Computed values

## (0001)-oriented dhcp cobalt metal surface [No. 194], d$_{slab}$ = 10.1 Å
PET-OMat-S (machine-learned potential) results
surface energy per unit area: 2.07 J/m^2
experiment: Co (Fm-3m): mean surface energy 1.95 J/m² (solid-vapour, near melting point)

## (0 0 1)-oriented rock-salt lead monoselenide surface [No. 225], d$_{slab}$ = 12.5 Å
LDA results
surface energy per unit area: 0.31 J/m^2

## (11-20)-oriented rhombohedral GaTlZnO$_{4}$ surface [No. 160], d$_{slab}$ = 8.5 Å
PBE+D3(BJ) results
remark: doubtful: it includes the strain energy of another functional's geometry
surface energy per unit area: 1.04 J/m^2

## orthorhombic manganese monoarsenide (MnAs) [No. 62], (1 0 0) slab, d$_{slab}$ = 10.8 Å
PBE results
remark: doubtful: it includes the strain energy of another functional's geometry
surface energy per unit area: 1.51 J/m^2

## (1 1 1)-oriented cubic barium difluoride surface [No. 225], d$_{slab}$ = 18.0 Å
PET-MAD-S 1.6 (machine-learned potential) results
surface energy per unit area: 0.37 J/m^2
experiment: surface energy 0.28 J/m² ((111) face, extrapolated to 0 K, cleavage or contact angle)

## (11-20)-oriented trigonal MoTiC surface [No. 156], d$_{slab}$ = 6.0 Å
PBE results
remark: doubtful: it includes the strain energy of another functional's geometry
surface energy per unit area: 3.17 J/m^2

## CdBe4S3Se2 [R3m], (11-20) surface, 3.6 Å film
r2SCAN results
surface energy per unit area: 0.30 J/m^2

## (0 0 1)-oriented monoclinic ZnBa$_{2}$O$_{3}$ surface [No. 15], d$_{slab}$ = 12.4 Å
LDA results
remark: doubtful: it includes the strain energy of another functional's geometry
surface energy per unit area: 1.12 J/m^2

## (0 0 1)-oriented orthorhombic ferrous disulfide surface, d$_{slab}$ = 5.1 Å
PBE results
remark: doubtful
surface energy per unit area: 1.31 J/m^2

## (1 1 0)-oriented zinc-blende gallium monophosphide surface, d$_{slab}$ = 9.7 Å
PBEsol+D3(BJ) results
remark: doubtful: it includes the strain energy of another functional's geometry
surface energy per unit area: 1.19 J/m^2
experiment: surface energy 1.9 J/m² (zinc-blende, (110) face)

## cubic nickel (Ni) [No. 225], (0 0 1) slab, d$_{slab}$ = 21.1 Å
PET-OMat-S (machine-learned potential) results
surface energy per unit area: 2.44 J/m^2
experiment: Ni (Fm-3m): mean surface energy 1.73 J/m²

## rhombohedral diiron trioxide (Fe$_{2}$O$_{3}$) [No. 167], (0001) slab, d$_{slab}$ = 8.8 Å
rigid-ion Morse (force field) results
surface energy per unit area: 3.66 J/m^2
experiment: Fe2O3 (haematite, R-3c): mean surface energy 1.357 J/m² (surface free energy in vacuo)

## (10-10)-oriented trigonal Fe$_{2}$Cr surface [No. 164], d$_{slab}$ = 10.3 Å
PBEsol results
surface energy per unit area: 3.33 J/m^2

## (11-20)-oriented rhombohedral MgCaS$_{2}$ surface [No. 166], d$_{slab}$ = 7.7 Å
PBEsol results
surface energy per unit area: 0.90 J/m^2

## (1 1 0)-oriented tetragonal ordered Mg$_{0.5}$Cd$_{0.5}$S surface [No. 123], d$_{slab}$ = 15.9 Å
PBE results
remark: doubtful: it includes the strain energy of another functional's geometry
surface energy per unit area: 0.26 J/m^2

## (11-20)-oriented rhombohedral LuRbOS surface [No. 160], d$_{slab}$ = 5.5 Å
PBEsol results
remark: doubtful: it includes the strain energy of another functional's geometry
surface energy per unit area: 0.67 J/m^2

## (1 1 0)-oriented tetragonal Li$_{3}$Cl$_{2}$I surface [No. 139], d$_{slab}$ = 5.5 Å
PBEsol results
surface energy per unit area: 0.05 J/m^2

## (0 0 1)-oriented tetragonal ordered In$_{0.5}$Ga$_{0.5}$Bi surface [No. 115], d$_{slab}$ = 14.3 Å
vdW-DF-cx results
remark: doubtful: it includes the strain energy of another functional's geometry
surface energy per unit area: 0.44 J/m^2

## (1 1 0)-oriented orthorhombic Si$_{3}$C surface [No. 44], d$_{slab}$ = 16.1 Å
LDA results
remark: doubtful: it includes the strain energy of another functional's geometry
surface energy per unit area: 1.69 J/m^2

## (1 1 0)-oriented zinc-blende aluminum monophosphide surface, d$_{slab}$ = 9.7 Å
PBE results
surface energy per unit area: 0.90 J/m^2

## (11-20)-oriented rhombohedral Al$_{3}$ZnC$_{3}$ surface [No. 160], d$_{slab}$ = 5.1 Å
PBEsol results
surface energy per unit area: 1.84 J/m^2

## rutile (titanium(IV) oxide), (1 1 0) slab, d$_{slab}$ = 16.1 Å
PET-MAD-S 1.6+D3(BJ) (machine-learned potential) results
surface energy per unit area: 1.05 J/m^2
experiment: TiO2 (rutile, P42/mnm): mean surface energy 2.2 J/m² (anhydrous surface)

## (1 1 0)-oriented tetragonal SnPbTe$_{2}$ surface [No. 123], d$_{slab}$ = 16.2 Å
PET-OMAD-S (machine-learned potential) results
surface energy per unit area: 0.22 J/m^2

## orthorhombic ditantalum pentoxide (Ta$_{2}$O$_{5}$) [No. 59], (1 0 0) slab, d$_{slab}$ = 3.8 Å
PBEsol results
surface energy per unit area: 0.63 J/m^2